{"compound": "single aluminum atom on free-standing graphene with a C monovacancy under a 4% biaxial tensile strain", "method": "r2SCAN+rVV10", "remark": "not checked against measurements; leaving the opening costs more", "barrier to pass through the sheet from where it lands [eV]": 0.04}
{"compound": "underdense amorphous InGaZnO4 of density 5.53 g/cm³", "system": "Ga atom (bonded to 4 O; 3.67 Å from the defect) at interstitial H (charge -1; as H on metal; nearest metals Zn at 1.6 Å, Zn at 1.7 Å, In at 3.2 Å, In at 3.4 Å and Zn at 3.4 Å)", "method": "r2SCAN", "remark": "such values missed their lab check; a learned potential made the glass; usually not the lowest form at this charge", "quadrupole coupling C_Q of ⁷¹Ga [MHz]": -23.1, "field-gradient asymmetry η": 0.53}
{"compound": "clean (110) surface of RuAl", "system": "surface Al atom (bonded to 6 Ru and 4 Al, and to Cl of the adsorbate; level with the adsorbate-free surface's top heavy atom) beside reacted TiCl4 (split into Cl3Ti (on Al and Ru) and Cl (on Al and Ru)), areal coverage of 1.00 per square nanometer", "method": "PBEsol ΔSCF on r2SCAN+rVV10 geometries", "remark": "its lab check passed, but had no case like this; its calibration, in a metal, may not carry over; other products may be lower", "core-level Al 2p3/2 binding energy (from the Fermi level, calibrated to one measured line) [eV]": 72.44}
{"compound": "TiC", "space_group": "Fm-3m, #225", "system": "vacancy-mediated migration of Si, substitutional on the Ti site, paired with a Ti vacancy, chemical potentials limited by the elemental phases or spontaneous vacancy formation, competing compounds neglected", "method": "optB86b-vdW on r2SCAN geometries", "remark": "the same calculation in r2SCAN missed its lab check; an upper bound; a lower path may be missing; diffusion in real samples may be far faster", "activation energy of diffusion with equilibrium vacancies (Ti-rich) [eV]": 9.03, "activation energy of diffusion with equilibrium vacancies (C-rich) [eV]": 8.17}
{"compound": "SiC", "space_group": "P63mc, #186", "system": "double Shockley-type stacking fault (DSSF) with Zhdanov notation (6,2) on (0001), polytype 4H, Zhdanov indices towards the silicon face, free hole carrier density 2×10²⁰ cm^-3", "method": "r2SCAN", "remark": "not checked against measurements", "fault energy [mJ/m²]": 0.5}
{"compound": "O-deficient orthorhombic Pca2_1 Hf0.5Zr0.5O2 with uncompensated vacancies on 1.56% of the O sites", "system": "(111) layer biaxially strained by +2%, one Hf16Zr16O63 quasirandom cell, no configurational averaging", "method": "r2SCAN+rVV10", "density [g/cm³]": 8.071, "effective polar phonon frequency [cm-1]": 289}
{"compound": "CH3NCH2 adsorbed on the Al/Rh-terminated RhAl(110) surface", "method": "detailed balance with unit sticking on optB88-vdW//rev-vdW-DF2", "remark": "the same calculation in rev-vdW-DF2 missed its lab check on binding energies", "log10 of the desorption rate constant in s⁻¹ (200 °C)": 4.7, "log10 of the desorption rate constant in s⁻¹ (300 °C)": 7.0, "log10 of the desorption rate constant in s⁻¹ (400 °C)": 8.6}
{"compound": "fragmentation of gaseous SiF(OSiH3) into SiF and SiH3O⁻ upon electron capture", "method": "PBE0-D3(BJ)//ωB97X-D3(BJ)", "remark": "not checked against measurements", "thermochemical threshold energy at 0 K [eV]": 2.40}
{"compound": "zinc-blende GeSi", "space_group": "F-43m", "system": "Se on Ge's site, ordered model, charge +1, 1 unpaired electron, no free-carrier scattering, 1e20 defects/cm³", "method": "r2SCAN + T-matrix and Boltzmann transport", "remark": "this method missed its lab check on dopants that give free carriers; leaves out scattering by the defect's spin or reorientation; the real, disordered material conducts heat much less well", "lattice thermal conductivity at 300 K (free paths limited by boundaries to 20 nm) [W/(m K)]": 7.68, "lattice thermal conductivity at 300 K (free paths limited by boundaries to 100 nm) [W/(m K)]": 14.8, "lattice thermal conductivity at 300 K (free paths limited by boundaries to 1000 nm) [W/(m K)]": 23.2}
{"compound": "gas-phase dissociation Ni(EtCp) → Ni + EtCp", "method": "ωB97M-V//ωB97X-D3(BJ)", "remark": "not checked against measurements; unsure, as CCSD(T) disagrees", "bond dissociation energy at 0 K [eV]": 2.81}
{"compound": "antipolar Pbca phase of HfO2 with 3.12% Ce substitution on the cation sublattice", "system": "fully relaxed, single Hf31CeO64 SQS", "method": "HSE06 on r2SCAN+rVV10 geometries", "remark": "not checked against measurements", "calculated band gap (counting any defect levels) [eV]": 4.17}
{"compound": "hexagonal La2O3", "system": "oxygen divacancy (V(O)–V(O)), charge -3, spin 3/2, on the O site with 4 La at a mean 2.39 Å and the O site with 4 La at a mean 2.39 Å, about C2h symmetry, nucleus: La with 6 O at 2.37 to 2.84 Å, 3.72 Å from the atom with the most spin, mean of 4 alike", "method": "HSE06", "remark": "hardly checked against measurements for such a metal; the ground state is unsure; the orbital term is left out, and may be large; the isotropic part lacks core polarization", "principal ¹³⁹La hyperfine value (smallest in size) [MHz]": 5.33, "principal ¹³⁹La hyperfine value (middle in size) [MHz]": 13.2, "principal ¹³⁹La hyperfine value (largest in size) [MHz]": 19.4}
{"compound": "dissociative electron attachment to gas-phase HfH2F2 yielding F⁻ and HfH2F", "method": "r2SCAN-D4//ωB97X-D3(BJ)", "remark": "not checked against measurements; a structure keeps a stray imaginary mode", "thermochemical threshold energy at 0 K [eV]": 3.96}
{"compound": "MeCHO adsorbed on β-Si3N4(0001) with 6.0 NH2 and 6.0 NH per nm²", "system": "molecular adsorption, coverage 0.67 nm⁻²", "method": "RPBE-D3//r2SCAN+rVV10", "remark": "not checked against measurements; at best metastable, as a reacted form is lower in r2SCAN+rVV10", "adsorption energy (negative if bound) [eV]": -0.41}
{"compound": "interstitial Al in amorphous Al2O3", "system": "charge state +3, E_F at midgap, averaged over the lowest-energy site of each cell", "method": "DD-PBE0 on r2SCAN geometries", "remark": "not checked against measurements; a learned potential made the glass", "solution energy (against a free Al atom) [eV]": -7.01}
{"compound": "HfSiO4", "space_group": "I41/amd", "system": "Ti on Hf's site, charge 0", "method": "r2SCAN", "remark": "such values missed their lab check", "initial-state O 1s binding-energy shift from the perfect crystal (mean over 4 atoms 2.0 Å from the defect's centre) [eV]": 0.14, "initial-state O 1s binding-energy shift from the perfect crystal (mean over 4 atoms 2.2 Å from the defect's centre) [eV]": 0.03}
{"compound": "polar orthorhombic (Pca21) Hf0.5Zr0.5O2 with La on 3.12% of the cation sites, Gd on 3.12% of the cation sites and compensating vacancies on 1.56% of the O sites", "system": "stress-free, one quasi-random Hf15Zr15LaGdO63 cell", "method": "PBEsol", "remark": "not checked against measurements", "lattice constant a [Å]": 5.262, "lattice constant b [Å]": 5.053, "lattice constant c [Å]": 5.092}
{"compound": "gaseous InEtCl", "system": "name: chloro(ethyl)indium", "method": "ωB97X-D3(BJ)", "Hirshfeld charge on the In atom [e]": 0.42, "Hirshfeld charge on the ethyl ligand [e]": -0.09, "Hirshfeld charge on the Cl atom [e]": -0.33, "Hirshfeld spin population on the In atom": 0.60, "Hirshfeld spin population on the ethyl ligand": 0.32, "Hirshfeld spin population on the Cl atom": 0.07}
{"compound": "monoclinic ZrO2", "system": "native O interstitial, charge +1, spin 1/2, about C1 symmetry, nucleus: Zr with 8 O at 2.07 to 2.59 Å, 2.59 Å from the atom with the most spin", "method": "r2SCAN on HSE06 geometries", "remark": "this charge is never the stable one", "quadrupole coupling eQVzz/h of ⁹¹Zr [MHz]": -26.1, "net spin on the atom (in its Voronoi cell) [electrons]": -0.004}
{"compound": "pristine Ir-terminated (101) surface of MnP-type IrSi", "system": "cleaved so that the top layer lies 0.21 Å above the next layer, (Si), 1×1 cell", "method": "PBEsol+SOC + Boltzmann transport", "remark": "the same calculation in r2SCAN missed its lab check on pure metals", "diffuseness 1 - p of electron scattering (share of drift momentum lost, 0 if specular)": 0.598, "added resistivity times thickness per surface of a thick film (averaged over current directions) [μΩ cm nm]": 20.48, "added resistivity times thickness per surface of a thick film (current along [010]) [μΩ cm nm]": 0.74, "added resistivity times thickness per surface of a thick film (current along [10-1]) [μΩ cm nm]": 40.40, "diffuseness 1 - p of electron scattering (share of drift momentum lost, 0 if specular) (before relaxation)": 0.544, "added resistivity times thickness per surface of a thick film (if it were fully diffuse) [μΩ cm nm]": 34.22}
{"compound": "a-SiO2 (4.1 OH/nm²)", "system": "reaction [C6H14Si]H* + RuO4 → [C6H14Si]ORuO2(OH)* at a full inhibitor layer of butyl(dimethylamino)dimethylsilane (bound by SiMe2(nBu)(NMe2) + H* → SiC6H15* + C2H7N; 2.1 per nm²), less one molecule per cell,, 1.45 nm² surface unit cell, gas-phase pressure of 10 Pa", "method": "transition-state theory on r2SCAN+rVV10", "remark": "not checked against measurements; one patch of a glass that a learned potential made; the slab has a lower form; with estimated vibrations", "log10 of the net rate per site in s⁻¹, ignoring competing reactions (150 °C)": -6.0, "log10 of the net rate per site in s⁻¹, ignoring competing reactions (250 °C)": -4.7, "log10 of the net rate per site in s⁻¹, ignoring competing reactions (350 °C)": -4.2}
{"compound": "cubic BP", "system": "Be atom occupying a B lattice site, N_defect = 1e20 cm^-3, charge state -1, free-carrier scattering omitted", "method": "r2SCAN + T-matrix and Boltzmann transport", "remark": "this method missed its lab check on dopants that give free carriers", "reduction of the lattice thermal conductivity at 300 K [%]": 27, "added thermal resistivity at 300 K [m K/kW]": 0.78}
{"compound": "amorphous In-Ga-Zn oxide (In:Ga:Zn = 2:2:1)", "system": "In atom (bonded to 5 O; 3.17 Å from the defect) at interstitial H (charge -1; as H on metal; nearest metals In at 1.7 Å, In at 3.1 Å, In at 3.2 Å, Ga at 3.4 Å and Ga at 3.5 Å)", "method": "HSE06 on r2SCAN geometries", "remark": "such values missed their lab check, which had only other elements; a learned potential made the glass; usually not the lowest form at this charge; includes a lasting rearrangement of the glass", "quadrupole coupling C_Q of ¹¹⁵In [MHz]": -244}
{"compound": "NH/Al3Ta(110) (Al-terminated)", "method": "optB88-vdW//rev-vdW-DF2", "remark": "the same calculation in rev-vdW-DF2 missed its lab check", "formation energy (against NH3(g) and H2(g)) [eV]": -1.03}
{"compound": "baddeleyite-type HfO2", "system": "oxygen divacancy (V(O)–V(O)), charge +1, spin 1/2, on the O site with 4 Hf at a mean 2.20 Å and the O site with 3 Hf at a mean 2.08 Å, about C1 symmetry, nucleus: O with 4 Hf at 2.16 to 2.27 Å, 6.05 Å from the atom with the most spin", "method": "PBEsol on HSE06 geometries", "isotropic ¹⁷O hyperfine coupling a [MHz]": -9.70, "axial ¹⁷O hyperfine coupling b (A∥ = a + 2b) [MHz]": -1.26, "quadrupole coupling eQVzz/h of ¹⁷O [MHz]": -0.94, "net spin on the atom (in its Voronoi cell) [electrons]": 0.009}
{"compound": "Co(CO) adsorbate on Si-terminated CoSi2(111) bearing 8.1 O atoms nm⁻²", "system": "1.12 nm² surface supercell", "method": "rev-vdW-DF2", "remark": "the surface itself rearranges; the layer rearranges into a lower form than its reference; an adsorbed state may be short-lived; the layer has a lower arrangement that the search missed; the search may have missed a lower arrangement of the layer; may include a further rebuilding of the surface", "shortest bond from adsorbate Co to surface Si [Å]": 2.21, "shortest bond from adsorbate Co to surface Co [Å]": 2.61, "Co-C bond length within the adsorbate [Å]": 1.76, "C-O bond length within the adsorbate [Å]": 1.15}
{"compound": "solid W(C6H6)(CO)3", "system": "molecular crystal, space group P21/m, 2 formula units per primitive cell", "method": "rev-vdW-DF2", "remark": "this method missed its lab check on differences between like compounds; this functional's sublimation energies depend on the pseudopotentials", "static sublimation energy (no vibrations) [kJ/mol]": 112.4, "sublimation enthalpy at 298 K [kJ/mol]": 105.3, "energy to separate the crystal into unrelaxed molecules [kJ/mol]": 116.7, "energy change of a free molecule on relaxing from its shape in the crystal [kJ/mol]": -4.3}
{"compound": "elementary step IrF6* → IrF5* + F* on Al-covered Ir(111) with 11.6 preadsorbed Al atoms per nm²", "system": "1.03 nm² surface supercell", "method": "rev-vdW-DF2", "remark": "this method missed its lab check on clean surfaces' barriers; the surface itself rearranges; the search may have missed a lower arrangement of the layer; no saddle was found on the path; it binds differently on the clean surface; further bonds break past the saddle", "energy of the proposed path's top less that on the clean surface, both relative to the gas [eV]": -4.70}
{"compound": "interstitial hydrogen in amorphous Ga2O3", "system": "E_F − E_CBM = 0, Δμ = 0 with respect to ½H2", "method": "HSE06 (relaxed in HSE06)", "remark": "a learned potential made the glass; not checked against measurements", "standard deviation over samples of the formation energy at the most stable site (charge +1) [eV]": 0.15, "standard deviation over samples of the formation energy at the most stable site (charge -1, counting only the hydride at -1) [eV]": 0.25}
{"compound": "zincblende BN", "system": "Sb atom occupying a B lattice site, neutral, defect concentration 1 × 10²⁰ cm⁻³", "method": "HSE06 (partly with r2SCAN force constants) + T-matrix and Boltzmann transport", "remark": "the same calculation in r2SCAN missed its lab check; from a small supercell, whose images affect the defect strongly", "lattice thermal conductivity at 300 K (with only the defect's mass change) [W/(m K)]": 346, "lattice thermal conductivity at 300 K (with only the defect's force-constant change) [W/(m K)]": 340}
{"compound": "amorphous Al2O3 with 7.2 OH per nm²", "system": "reaction CHO2* + H* → H2 + CO2* at a full inhibitor layer of HCOOH (bound by HCOOH + OH* → CHO2* + H2O; 4.5 per nm²), 1.11 nm² cell", "method": "optB88-vdW//r2SCAN+rVV10", "remark": "r2SCAN+rVV10 missed its lab check on layers' densities and losses; a product that is written as adsorbed lies loose; one patch of a glass that a learned potential made; other bonds change too; the gaseous product is hardly bound there; the initial surface has a lower form; the slab has a lower form", "reaction energy (to the adsorbed products) [eV]": 0.81}
{"compound": "tetragonal BaTiO3", "space_group": "P4mm", "system": "W on Ba's site, with the pure elements as reservoirs", "method": "r2SCAN with HSE06 band edges", "remark": "the perfect host is probably unstable at 0 K; not checked against measurements", "formation energy with Fermi level in mid gap [eV]": 2.59, "most stable charge with Fermi level in mid gap [e]": 4}